First-principles data

## Fe3 Mn1 Ti4 (P4/mmm)
r2SCAN meta-GGA results
C11: 363 GPa
C12: 93.4 GPa
C13: 67.6 GPa
C33: 327 GPa
C44: 81.0 GPa
C66: 86.2 GPa

## Hf3 Lu4 O12 (P-1)
r2SCAN meta-GGA results
C44: 94.9 GPa
C55: 95.1 GPa
C66: 105 GPa
C14: -11.1 GPa
C15: 4.3 GPa
C16: 0.6 GPa